Relaxed structures from a DFT study of interstitial C near the interface of amorphous Al2O3 on amorphous InGaZn4O7

They can include metastable forms and reference structures, such as a clean host or a free molecule. Learned potentials proposed many of the starting structures, and made any amorphous part.

A periodic cell (Al104CGa22In22O310Zn88), relaxed in HSE06:
547
Lattice="11 11 0 -11 11 0 0 0 25.5228" pbc="T T T"
Zn 3.577 4.393 0.032
Al -7.377 12.346 0.021
Al 3.623 12.347 0.031
Zn 3.572 15.395 0.036
Zn 0.554 1.343 0.158
O -2.441 7.758 0.161
Zn 0.558 12.341 0.176
O -5.478 14.88 0.159
O 5.519 14.893 0.162
O -2.436 18.759 0.167
Al -0.309 4.589 0.317
Zn 2.245 6.977 0.346
Al -0.306 15.586 0.331
Zn -0.484 7.907 0.408
Zn -5.91 8.634 0.36
Zn 5.092 8.638 0.363
Zn 2.24 17.974 0.361
Zn -0.48 18.906 0.423
Ga -4.354 11.498 0.496
Ga 6.648 11.501 0.501
O -3.995 9.73 0.56
O 7.01 9.733 0.563
In -3.426 5.828 0.652
In -3.423 16.824 0.662
O -7.796 8.844 0.768
O 3.202 8.844 0.757
O 2.994 5.616 1.409
O -4.992 7.2 1.414
O 6.009 7.205 1.414
Zn -2.384 13.298 1.411
Zn 8.613 13.31 1.402
O 2.995 16.613 1.421
O -7.042 12.853 1.681
O 3.954 12.861 1.69
O -0.573 1.555 1.797
O -0.568 12.56 1.813
O -3.242 3.995 2.043
O -0.137 4.478 2.097
O 0.859 7.603 2.074
In 7.748 8.448 2.099
In -3.263 8.455 2.097
O -4.132 12.357 2.102
O 6.87 12.375 2.098
O -3.235 14.978 2.057
O -0.132 15.478 2.114
O 0.869 18.599 2.09
In -5.285 14.187 2.252
In 5.709 14.202 2.257
Zn 4.456 6.525 2.365
Zn 4.459 17.523 2.376
Zn 1.354 5.7 2.542
O -2.338 6.597 2.544
O -2.352 17.578 2.544
Zn -8.632 8.894 2.6
Zn 2.345 8.911 2.581
Zn 1.362 16.699 2.568
Zn -0.3 10.899 2.776
Zn 10.696 10.895 2.755
O -1.481 9.366 2.926
O -1.462 20.348 2.928
O -9.334 10.677 3.021
O 1.667 10.691 3.023
Ga -7.954 11.957 3.03
Ga 3.048 11.963 3.043
Zn 0.318 2.792 3.132
Zn 0.325 13.793 3.152
O 4.849 4.861 3.277
O 4.851 15.872 3.305
Zn -0.543 7.686 3.5
Zn -0.517 18.685 3.529
In -2.089 4.826 3.627
O -7.216 7.909 3.62
O 3.777 7.927 3.587
O -4.06 9.582 3.619
O 6.96 9.617 3.593
In -2.074 15.817 3.637
O 2.162 2.441 3.767
O -6.618 11.013 3.838
O 4.398 11.018 3.836
O 2.17 13.448 3.787
Zn -4.715 11.645 3.853
Zn 6.308 11.669 3.859
O 5.552 13.549 4.35
O 1.942 5.456 4.418
Zn -5.714 8.925 4.441
Zn 5.273 8.982 4.355
O -5.467 13.545 4.352
O 1.942 16.463 4.444
In 3.423 3.846 4.615
Ga -2.383 10.011 4.574
Ga 8.63 10.01 4.571
In 3.416 14.859 4.638
O -0.824 3.391 4.652
O -0.804 14.391 4.683
Zn -5.272 5.709 4.835
O 0.881 8.379 4.832
O -0.757 11.162 4.763
O 10.261 11.159 4.752
Zn -5.239 16.675 4.79
O 0.904 19.364 4.865
O -1.062 6.302 5.003
Zn 2.562 7.314 5.014
O -1.057 17.299 5.012
Zn -9.991 10.31 5.109
Zn 2.596 18.311 5.079
Zn 0.981 10.322 5.165
O -3.442 5.02 5.273
O -3.428 15.996 5.288
O 6.341 7.355 5.44
O -3.35 11.423 5.35
O 7.669 11.421 5.357
O -4.691 7.361 5.558
In 0.355 4.824 5.691
Zn -6.773 11.442 5.729
Zn 4.238 11.439 5.734
In 0.367 15.83 5.734
O -2.099 19.624 5.75
O -2.115 8.619 5.75
Ga -2.915 6.858 5.894
Zn -1.611 12.542 5.931
Zn 9.388 12.527 5.929
Ga -2.9 17.858 5.886
O 4.623 4.634 6.063
O 4.62 15.632 6.087
O -5.913 9.736 6.19
O 5.132 9.735 6.151
O -8.628 11.168 6.183
O 2.372 11.222 6.171
In -4.584 14.208 6.195
In 6.425 14.217 6.183
O 1.746 3.525 6.592
In -0.3 7.925 6.557
In -0.29 18.929 6.589
O 1.788 14.585 6.664
O 3.182 7.742 6.787
Zn -4.39 10.815 6.911
Zn 6.631 10.802 6.924
O 3.221 18.722 6.854
Zn 1.465 1.599 6.985
Zn 5.217 8.056 7.032
O -5.673 12.454 7.012
O 5.352 12.454 7.003
Zn 1.499 12.66 7.023
O 8.17 13.466 7.143
Zn -5.715 8.138 7.243
O -2.849 13.444 7.157
O 0.519 6.143 7.383
Zn 2.681 9.589 7.437
O 0.53 17.15 7.42
O 0.675 9.462 7.463
Zn -8.297 9.569 7.471
O 0.697 20.422 7.539
O -0.338 1.447 7.591
O -0.324 12.477 7.58
O -2.288 6.908 7.711
O -2.275 17.926 7.709
Zn 4.662 5.113 7.956
Zn 4.663 16.12 7.975
Zn 2.263 6.792 8.181
O -4.778 15.047 8.213
O 6.232 15.042 8.189
Zn 2.291 17.783 8.24
Ga 1.886 3.769 8.433
O 5.604 6.789 8.386
Zn -1.324 2.859 8.544
O -5.41 6.76 8.543
O -4.255 9.663 8.454
O 6.819 9.783 8.534
Zn -1.318 13.866 8.546
Ga 1.945 14.842 8.521
Zn 0.002 10.837 8.63
Zn -6.793 12.163 8.581
Zn 4.207 12.194 8.552
Zn 0.007 21.819 8.655
Zn -3.713 5.626 8.835
O 3.761 10.33 8.849
Zn -4.023 13.377 8.829
Zn 6.983 13.374 8.807
Zn -0.783 5.724 8.936
O -7.193 10.278 8.92
O -8.496 13.082 8.855
O 2.527 13.127 8.881
Zn -3.728 16.64 8.876
O 3.018 5.082 8.973
Zn -0.782 16.723 8.968
In -2.699 8.512 9.11
In 8.341 8.534 9.107
O 3.095 16.122 9.11
O 0.354 3.986 9.39
O -2.237 4.477 9.354
O 0.371 15.011 9.419
O -2.245 15.47 9.353
O -1.512 10.106 9.688
O 9.5 10.126 9.742
O 2.363 7.755 9.796
O -5.332 12.377 9.928
O 5.641 12.445 9.931
O 2.335 18.705 9.876
Zn 5.471 7.595 10.107
Zn -5.3 10.239 10.108
Zn 5.767 10.396 10.144
O -2.43 13.029 10.079
O 8.55 13.053 10.083
O -9.841 10.922 10.246
O 1.137 10.977 10.236
O -0.527 7.099 10.267
O -0.589 18.11 10.304
O -3.455 7.101 10.412
Zn -5.465 7.264 10.414
O -3.527 18.148 10.375
In 2.826 9.653 10.632
In -8.159 9.575 10.695
Ga -2.434 11.357 10.819
Ga 8.595 11.398 10.86
Zn 3.195 4.866 10.983
Ga 1.126 7.254 11.032
In -8.897 12.633 10.963
In 2.122 12.7 10.965
Ga -2.599 3.678 11.121
O 4.756 5.983 11.134
Ga -2.577 14.649 11.125
Ga 1.06 18.243 11.084
O -6.233 8.836 11.242
O 4.77 8.996 11.157
Zn 3.457 16.12 11.251
Zn 0.348 4.388 11.362
Zn -0.225 9.928 11.375
O -3.825 10.392 11.394
Ga -5.601 13.431 11.408
Ga 5.372 13.5 11.409
O -7.334 14.076 11.431
O -4.376 14.805 11.422
O 6.59 14.901 11.374
Zn 0.391 15.391 11.39
Zn -0.226 20.936 11.412
O 7.181 10.511 11.486
O 3.67 14.193 11.477
Zn -2.006 6.96 11.722
O -7.564 11.27 11.842
O 3.438 11.33 11.832
Zn -2.099 17.964 11.75
O -1.428 4.932 11.86
O -1.419 15.907 11.856
O 1.706 5.735 11.997
O -6.05 6.144 11.967
O 1.221 8.802 12.009
O 1.694 16.756 12.068
O 1.205 19.793 12.055
O 0.735 2.668 12.152
O -1.204 11.38 12.165
O 9.85 11.447 12.18
O 0.711 13.644 12.153
C 5.244 6.287 12.276
O -1.559 8.635 12.667
O -1.575 19.667 12.657
Zn -4.533 5.29 12.817
O -2.541 2.62 12.903
O -2.512 13.578 12.94
Zn -6.245 7.865 12.993
Zn 4.863 8.084 12.991
Zn -3.213 9.594 13.04
Zn -4.415 16.116 13.032
Ga -0.798 1.994 13.146
Zn 7.816 9.656 13.089
O -5.388 12.592 13.146
O 5.595 12.66 13.142
Ga -0.793 12.916 13.113
Al -6.911 11.52 13.426
Al 4.1 11.543 13.421
O -2.998 6.246 13.629
Zn 0.088 8.57 13.681
O -2.891 17.234 13.677
Zn 0.045 19.586 13.706
Zn -1.324 5.305 13.813
Zn -1.245 16.276 13.802
O 3.026 7.556 13.869
O 3.035 18.535 13.903
Zn 1.593 2.722 14.135
Al 2.071 6.08 14.051
O -4.618 8.374 14.105
Ga 7.12 13.386 14.137
Zn 4.318 14.233 14.136
Al 2.028 17.075 14.069
O 2.786 4.436 14.235
O 0.275 6.66 14.244
O 6.505 8.437 14.179
Ga -3.843 13.246 14.16
Zn 1.559 13.706 14.169
Zn -6.631 14.217 14.17
O 4.296 9.97 14.316
O 3.174 12.646 14.324
O -7.812 12.664 14.302
O 2.747 15.431 14.255
O 0.259 17.691 14.252
O -0.446 3.752 14.399
O -6.757 9.989 14.361
O 0.204 12.232 14.431
O -0.374 14.752 14.431
O 6.203 15.053 14.368
O 0.212 1.281 14.451
O -4.711 14.903 14.5
O -3.76 10.707 14.621
O 7.239 10.78 14.637
O 1.283 9.636 14.845
Al 2.896 8.917 14.95
O 1.267 20.645 14.852
Al -3.423 7.329 14.984
Al -8.123 8.92 14.967
Al -3.347 18.33 15.007
Al -5.183 9.795 15.261
Al 5.866 9.819 15.29
Al -10.599 11.021 15.571
Al 0.397 10.995 15.575
O -3.128 12.863 15.843
O 7.838 12.945 15.811
O -1.959 7.818 15.872
O -1.868 18.822 15.883
O 4.397 5.672 16.038
O 1.888 6.016 16.003
O -1.253 10.399 15.982
O 9.741 10.442 15.978
Al -2.835 11.156 16.038
Al 8.176 11.241 16.024
O 4.347 16.684 16.027
O 1.826 17.015 16.015
Al -0.215 3.776 16.116
Al 0.252 6.702 16.066
Al -5.051 15.767 16.122
Al 5.909 15.785 16.074
Al 0.185 17.745 16.075
Al 3.002 4.43 16.172
O -4.215 6.4 16.221
O -6.429 14.233 16.222
O 4.607 14.244 16.192
Al -0.194 14.807 16.151
Al 2.973 15.438 16.173
O -4.144 17.387 16.244
O 1.518 3.271 16.273
O 1.526 14.257 16.298
O -0.848 5.428 16.602
O -7.793 8.416 16.611
O 3.223 8.424 16.597
O -5.645 11.174 16.574
O 5.349 11.169 16.586
O -0.864 16.437 16.632
O -4.615 8.917 16.699
O 6.43 8.932 16.734
O -3.582 4.199 17.009
Al -1.239 8.942 16.987
Al -1.225 19.994 16.998
O 0.369 8.184 17.069
O 0.928 11.541 17.077
O -10.073 11.555 17.08
Al 4.86 12.788 17.145
O -3.575 15.169 17.056
O 0.369 19.219 17.095
Al -6.144 12.776 17.16
O -1.126 2.9 17.27
O -1.112 13.91 17.284
Al 3.538 6.49 17.414
Al 3.517 17.491 17.42
Al 1.64 2.014 17.547
Al -2.401 5.382 17.561
Al 1.639 12.998 17.559
Al -2.998 13.546 17.556
Al 7.98 13.578 17.556
Al -2.406 16.371 17.588
Al -4.572 7.457 17.784
Al 6.453 7.469 17.807
Al 1.959 8.658 17.83
O -3.243 10.973 17.768
O 7.765 11.042 17.756
Al 1.953 19.658 17.85
O 3.088 4.738 17.955
Al -4.905 10.24 17.99
Al 6.117 10.258 18.007
O -7.703 12.53 17.973
O 3.306 12.531 17.967
O 3.08 15.733 17.956
O -4.806 13.332 18.235
O 6.19 13.358 18.227
O -5.964 6.557 18.44
O 5.051 6.569 18.444
O -3.199 6.612 18.56
O 2.447 7.205 18.63
O -3.196 17.605 18.591
O 2.438 18.201 18.645
O -1.476 9.424 18.682
O -1.499 20.449 18.691
O 1.115 2.952 18.943
O -8.771 10.039 18.861
O 2.239 10.034 18.851
O 1.119 13.935 18.959
Al -0.777 3.091 19.117
O -1.805 4.596 19.115
O -5.019 8.814 19.077
O 6.004 8.828 19.097
O -2.178 12.888 19.099
O 8.81 12.925 19.112
Al -0.776 14.077 19.126
O -1.804 15.581 19.145
O -5.899 11.131 19.334
Al -2.038 11.127 19.253
O 5.114 11.145 19.343
Al 8.961 11.163 19.259
Al -7.66 11.338 19.274
Al 3.352 11.335 19.267
Al 2.529 4.192 19.504
Al 2.523 15.186 19.506
Al -5.239 14.104 19.739
Al 5.756 14.11 19.74
O -4.534 4.705 20.065
O 1.153 5.304 20.073
Al -5.802 5.937 20.082
Al 5.207 5.938 20.084
Al -0.97 8.506 20.08
O -7.036 14.112 20.119
O 3.962 14.114 20.12
O -4.534 15.697 20.074
O 1.147 16.296 20.082
Al -0.984 19.514 20.081
Al -2.814 5.64 20.154
O 0.754 8.409 20.166
Al -2.807 16.634 20.175
O 0.741 19.416 20.169
Al 2.048 6.963 20.334
O -0.307 11.248 20.275
O 10.688 11.264 20.277
Al 2.036 17.96 20.345
Al -9.81 10.149 20.438
Al 1.2 10.145 20.43
O -1.661 7.007 20.473
O -1.656 18.008 20.486
O 3.587 5.582 20.642
Al -5.95 8.644 20.572
Al 5.062 8.645 20.58
O -3.228 10.803 20.568
O 7.774 10.821 20.57
O 3.581 16.58 20.648
O -8.544 11.423 20.806
O 2.464 11.417 20.799
Al -4.878 11.343 20.866
Al 6.124 11.354 20.884
O -0.453 3.039 20.953
O -7.675 8.335 20.986
O 3.334 8.334 20.982
O -0.456 14.024 20.962
O -5.138 7.161 21.193
O 5.87 7.158 21.2
O -5.079 13.066 21.16
O 5.921 13.078 21.164
Al 0.582 4.375 21.424
Al 0.578 15.362 21.43
Al -0.242 1.439 21.677
O -1.461 9.193 21.655
O -5.691 9.988 21.66
O 5.311 9.99 21.666
Al -0.24 12.421 21.678
O -1.466 20.198 21.66
Al -6.724 13.629 21.855
Al 4.271 13.634 21.856
O 2.195 3.769 22.04
O -2.625 5.559 22.025
O 2.196 14.764 22.047
O -2.621 16.558 22.04
O 1.85 6.639 22.137
O 1.845 17.64 22.145
Al -1.966 7.302 22.194
Al -2.581 10.486 22.234
Al 8.423 10.498 22.235
Al -1.963 18.303 22.204
O -10.044 10.083 22.375
O 0.96 10.081 22.368
Al 3.294 5.336 22.507
O -1.752 12.126 22.532
O 9.248 12.139 22.534
Al 3.291 16.336 22.511
Al -8.643 11.324 22.593
Al 2.361 11.323 22.587
Al 2.993 8.066 22.745
Al -8.01 8.066 22.751
O -7.03 12.15 22.78
O 3.972 12.151 22.777
O -6.276 15.08 22.823
O 4.72 15.084 22.825
O 1.078 1.625 22.937
O 1.081 12.619 22.938
O -0.209 4.828 22.956
O -3.363 7.944 23.001
O 7.641 7.939 23.015
O -4.151 11.32 22.995
O 6.848 11.329 22.99
O -0.208 15.821 22.964
Al -5.017 7.219 23.079
Al 5.986 7.216 23.088
O -6.779 6.824 23.166
O 4.223 6.824 23.167
Al -2.039 4.592 23.335
O -0.557 7.496 23.272
Al -2.035 15.586 23.346
O -0.554 18.498 23.281
Al -0.375 9.311 23.366
Al -5.924 10.563 23.382
Al 5.075 10.565 23.387
O -3.433 14.381 23.4
O 7.562 14.389 23.397
Al -0.377 20.313 23.375
O -7.732 9.845 23.483
O 3.269 9.847 23.48
Al -3.093 12.66 23.546
Al 7.903 12.67 23.544
Al 0.828 6.36 23.644
Al 0.827 17.358 23.653
Al 1.655 3.275 23.764
Al 1.655 14.269 23.77
O -2.027 9.946 23.897
O 8.972 9.954 23.9
Al -4.947 15.217 24.002
Al 6.049 15.223 24.002
O 2.286 5.094 24.082
O -5.241 8.865 24.082
O 5.761 8.868 24.085
O 2.284 16.093 24.088
O -4.454 5.883 24.21
O 1.942 7.874 24.205
O -4.455 16.878 24.218
O 1.945 18.871 24.216
Al -3.298 8.892 24.546
Al 7.706 8.895 24.552
O -7.982 13.74 24.758
O 3.021 13.738 24.761
Al -8.876 9.571 24.995
Al 2.122 9.575 24.988
O 0.394 3.171 25.078
O -1.921 4.747 25.114
O 0.303 9.539 25.077
O -5.948 11.408 25.076
O 5.052 11.41 25.081
O 0.398 14.168 25.09
O -1.919 15.742 25.125
O 0.304 20.538 25.086
O -2.984 12.475 25.268
O 8.012 12.48 25.264
O 0.35 6.155 25.409
O 0.35 17.153 25.419
O -8.823 11.323 25.479
O 2.178 11.322 25.485
